{"formula": "reaction Mo(CH2CHCH2)Cp(CO)2* → Mo(CH2CCH2)Cp(CO)2* + H* on Mo(321) precovered with 10.8 O per nm²", "case": "1.67 nm² cell", "xc": "r²SCAN+rVV10//rev-vdW-DF2", "remark": "the same calculation in rev-vdW-DF2 missed its lab check on clean surfaces' barriers", "transition-state energy relative to the gas-phase reactant [eV]": 0.25}
{"formula": "amorphous 1:3:2 indium-gallium-zinc oxide", "case": "Ga atom (neighbours O at 1.82, 1.85 and 1.85 Å; H at 1.67 Å; nearest metal Ga at 2.98 Å; 1.67 Å from the defect) at an O vacancy holding one H (charge +1; as H on metal; the missing O was bonded to 3 Ga; nearest metals Ga at 1.8 Å, Ga at 1.8 Å, Ga at 3.3 Å, Ga at 3.4 Å and Ga at 3.4 Å)", "xc": "r²SCAN", "remark": "such values missed their lab check; a learned potential made the glass", "⁷¹Ga quadrupolar coupling constant C_Q [MHz]": -13.6, "EFG asymmetry parameter η": 0.60}
{"formula": "amorphous 2:1:3 indium-gallium-zinc oxide", "case": "In atom (with a share of the trapped electrons; neighbours O at 2.17, 2.24, 2.27, 2.28 and 2.42 Å; nearest metal Zn at 2.87 Å; 4.22 Å from the defect) at interstitial H (charge -1; as a hydroxyl; nearest metals Zn at 2.3 Å, Zn at 2.4 Å, Ga at 2.7 Å, Zn at 2.9 Å and Ga at 3.0 Å)", "xc": "HSE06 on r²SCAN geometries", "remark": "such values missed their lab check, which had only other elements; a learned potential made the glass; it may ionize in a larger cell; metals trap two of the electrons, and in HSE06 such forms are almost never as stable as charge +1", "nuclear quadrupole interaction constant C_Q(¹¹⁵In) [MHz]": 203, "EFG asymmetry parameter η": 0.78}
{"formula": "amorphous 3:1:1 indium-gallium-zinc oxide", "case": "O atom (bonded to 1 In, 1 Ga and 1 Zn; 1.75 Å from the defect) at interstitial H (charge -1; as a hydroxyl; nearest metals Zn at 2.5 Å, Ga at 2.7 Å, In at 2.7 Å, Zn at 2.7 Å and In at 2.9 Å)", "xc": "HSE06 on r²SCAN geometries", "remark": "such values missed their lab check; a learned potential made the glass; it may ionize in a larger cell; metals trap two of the electrons, and in HSE06 such forms are almost never as stable as charge +1", "NQCC C_Q for ¹⁷O [MHz]": 3.94}
{"formula": "bare Ge(100) slab with p(2×2) dimer buckling", "case": "C atom (in C2H5; bonded to 3 H and C) of reacted GaEt3 (split into C4H10Ga (on Ge) and C2H5 (on Ge)), coverage 0.78 per nm²", "xc": "PBEsol ΔSCF on r²SCAN+rVV10 geometries", "remark": "its lab check passed, but had no case like this; other products may be lower", "C 1s core-level binding energy (CLBE, from the surface's pre-adsorption vacuum level, aligned to one measured peak) [eV]": 289.30}
{"formula": "4H-SiC", "sg": "P63mc", "case": "Cl on C's site next to vanadium (V, which isn't a vacancy) on Si's site, 4H polytype, charge 0, spin 1, on the quasi-cubic site of C and the quasi-cubic site of Si, about Cs symmetry, nucleus: Si with 4 C at 1.84 to 1.90 Å, 3.17 Å from the atom with the most spin, mean of 2 alike", "xc": "PBEsol on HSE06 geometries", "remark": "the isotropic part lacks core polarization", "A_iso(²⁹Si) [MHz]": -7.29, "anisotropic HF interaction constant b for ²⁹Si (defined by A∥ = a + 2b) [MHz]": -0.58}
{"formula": "rhombohedral LaAlO3", "sg": "R-3c", "case": "interstitial C, with the pure elements as reservoirs", "xc": "r²SCAN with HSE06 band edges", "remark": "a lower state may be missing; not checked against measurements", "formation energy ΔEf with the Fermi level at the center of the bandgap [eV]": 6.85, "stable charge state q at midgap EF [e]": 2}
{"formula": "clean AlN(10-10) surface", "case": "ordered monolayer of the thiol C4H10S (R-SH → RS* + H*, R = butyl, H* on a surface anion), 2.59 molecules per nm², 2 per cell", "xc": "optB88-vdW on rev-vdW-DF2 geometries", "remark": "not checked against measurements", "reaction energy per molecule relative to the uncoated surface and gas-phase molecules (negative = favorable) [eV]": -3.42}
{"formula": "Si(110), with one H on each top Si atom", "case": "F atom (in C5H3F6O2; bonded to C; one of 6 alike) of reacted hexafluoroacetylacetone (enol) (turned into C5H3F6O2 (with H from the slab, on Si)), coverage 0.80 per nm²", "xc": "PBEsol ΔSCF on r²SCAN+rVV10 geometries", "remark": "its lab check passed, but had no case like this; other products may be lower", "F 1s core-level binding energy (CLBE, from the surface's pre-adsorption vacuum level, aligned to one measured peak) [eV]": 692.96}
{"formula": "Hf-site In near the a-HfO₂/a-InGaZnO₄ interface", "case": "1.5 Å into the amorphous HfO2 from interface 1, at a site bonded to 6 O", "xc": "TASK", "remark": "one site in one model; includes a wider rearrangement of the stack; involves a charge at which the stack's own anions bond to each other; not converged with the cell's size; the same calculation in HSE06 missed its lab check", "Et − Ev (+1/-1), a-InGaZnO₄ [eV]": 0.52}
{"formula": "oxidative attack of peracetic acid on the Si–Ge bond of SiF₃–Ge(GeH₃)₃ (a cluster mimicking SiGe) in aqueous medium", "case": "3 further explicit waters, etchant at 1 mol/L, multistep oxidation", "xc": "ωB97M-V/C-PCM//B3LYP-D4", "remark": "this method missed its lab check", "ΔG(separated reactants → product complex) at 25 °C [kJ mol⁻¹]": -429.7}
{"formula": "atomic Cl adsorbed on Al/Cu-terminated η2-CuAl(001) (axes b < c < a)", "xc": "RPBE//rev-vdW-DF2", "remark": "the same calculation in rev-vdW-DF2 missed its lab check", "chemisorption or physisorption energy (negative if bound) [eV]": -3.71, "formation energy relative to HCl(g) and H₂(g) [eV]": -1.51}
{"formula": "H elimination from adsorbed cyclo[CH(SiH)CHCHCHCH] to adsorbed cyclo[CH(Si)CHCHCHCH] plus adsorbed H on the Si-terminated Mo₅Si₃(110) surface", "xc": "harmonic transition-state theory on optB88-vdW//rev-vdW-DF2", "remark": "the same calculation in rev-vdW-DF2 missed its lab check on barriers", "log10 of the forward rate constant in s⁻¹ at 200 °C": 5.7, "log10 of the forward rate constant in s⁻¹ at 300 °C": 6.9, "log10 of the forward rate constant in s⁻¹ at 400 °C": 7.8, "log10 of the site-normalized backward rate constant in s⁻¹ at unit coverages, 300 °C": 5.4}
{"formula": "clean In₀.₅Ga₀.₅As(110) surface", "case": "etch step CH3F(g) → CH3 (on 1 As) + F (on 1 Ga) (CH3F breaking its C-F bond), 1.46 nm² cell", "xc": "HSE06-D3(BJ)//r²SCAN+rVV10", "remark": "not checked against measurements; the alloy is an ordered stand-in", "adsorption energy ΔE_ads of the unreacted species (more negative = more strongly bound) [eV]": -0.42, "product energy minus the sum of the isolated reactant energies [eV]": -1.47}
{"formula": "diffusion of the pair of substitutional Ru and a vacancy on Si sites along the (112)[1-10] symmetric tilt grain boundary in C11b WSi2", "xc": "GGA-PBEsol", "remark": "not checked against measurements", "E_segr vs the same defect in bulk WSi₂ (<0 = bound) [eV]": -2.75}
{"formula": "corundum (alumina)", "case": "C(O)-Ga(Al) associate, charge +3, spin 1/2, about C1 symmetry, nucleus: O with 3 Al at 1.84 to 1.96 Å and 1 Ga at 1.91 Å, 2.58 Å from the atom with the most spin", "xc": "HSE", "¹⁷O A-tensor eigenvalue of smallest magnitude [MHz]": -8.32, "principal component of A(¹⁷O) with the second-largest magnitude [MHz]": -8.49, "¹⁷O principal hyperfine coupling constant (largest in magnitude) [MHz]": -34.7, "core correction A1c to the ¹⁷O Fermi-contact hyperfine coupling [MHz]": 6.93}
{"formula": "reaction NiCp(NO)* → Ni(Cp)* + NO* on Si-terminated NiSi2(111) precovered with 15.6 Ni per nm²", "case": "1.15 nm² cell", "xc": "rev-vdW-DF2", "remark": "this method missed its lab check on clean surfaces' barriers", "energy barrier for the surface reaction from the adsorbed initial state [eV]": 0.95, "transition-state energy relative to the gas-phase reactant [eV]": -1.63}
{"formula": "niobium carbide (NbC)", "sg": "Fm-3m", "case": "Pd diffusion via vacancies, on C's site, paired with a vacancy of C", "xc": "optB86b-vdW on r²SCAN geometries", "remark": "the same calculation in r2SCAN missed its lab check", "Q at fixed vacancy concentration [eV]": 3.02}
{"formula": "cubic zinc-blende Al₀.₇₅Sc₀.₂₅N with 4.17% of the cations substituted by Zn and 4.17% by Si", "case": "stress-free, one quasi-random Al32Sc12Si2Zn2N48 cell", "xc": "DFT-LDA", "remark": "not checked against measurements", "ΔE relative to wurtzite [meV per formula unit]": 97.2}
{"formula": "amorphous ternary oxide containing indium and gallium in a mole ratio of 3 to 1", "case": "H atom (neighbours In at 1.70 Å (which has 4 O), In at 2.03 Å (4 O); nearest O at 2.30 and 2.52 Å) at an O vacancy with one H 2.3 Å away (charge -1; as H on metal; the missing O was bonded to 4 In; the metals nearest to the vacant site are Ga at 1.6 Å, In at 2.2 Å, In at 2.3 Å, In at 2.6 Å and In at 3.7 Å)", "xc": "LAK on r²SCAN geometries", "remark": "such values missed their lab check, which had only other elements; a learned potential made the glass; it may ionize in a larger cell; metals trap two of the electrons, and in HSE06 such forms are almost never as stable as charge +1", "²H QCC (C_Q) [MHz]": 0.087, "EFG asymmetry parameter η": 0.14}
{"formula": "C on Si's site near the interface of nitrided SiO2 on the polar faces of 4H-SiC", "case": "0.7 Å into the 4H-SiC from interface 1, the Si face, (0001), of 4H-SiC against nitrided SiO2, at a site bonded to 3 C + 1 N", "xc": "HSE", "remark": "one site in one model; this method missed its lab check; includes rebonding", "E_opt(+1 → 0) above EV of 4H-SiC [eV]": 1.64, "lattice relaxation energy following the vertical +1 → 0 transition [eV]": 1.28, "configuration coordinate displacement ΔQ for the +1/0 transition [amu^½ Å]": 4.1}
{"formula": "amorphous In-Ga-Zn oxide (In:Ga:Zn = 2:3:1)", "case": "O atom (neighbours Ga at 1.87 Å (which has 4 O), Ga at 1.94 Å (5 O), In at 2.29 Å (6 O)), defect-free, quenched sample 5", "xc": "LAK ΔSCF on r²SCAN geometries", "remark": "not checked against measurements; a learned potential made the glass", "O 1s core-level binding energy shift relative to the O average in the defect-free film [eV]": -0.19}
{"formula": "monoclinic hafnium oxide", "case": "W(Hf)-V(O) associate, charge +1, spin 1/2, on the O site with 4 Hf at a mean 2.20 Å, about C1 symmetry, nucleus: Hf with 6 O at 2.04 to 2.20 Å, 3.4 Å from the atom with the most spin", "xc": "HSE", "net spin within the atom's Voronoi cell [electrons]": -0.030, "s contribution to the site's PAW-sphere spin magnetisation [electrons]": -0.001, "p contribution to the site's PAW-sphere spin magnetisation [electrons]": -0.001, "d-orbital spin population in the atom's PAW sphere [electrons]": -0.011}
{"formula": "product complex of the gas-phase protolysis Rh(EtCp)(cod) + HI → Rh(cod)I + EtCpH", "case": "singlet; EtCpH: 1-ethylcyclopentadiene, cod: 1,5-cyclooctadiene", "xc": "ωB97M-V//ωB97X-D3(BJ)", "remark": "not checked against measurements", "enthalpy minus the summed enthalpies of the isolated reactants, all at 298 K [kJ mol⁻¹]": -41.1}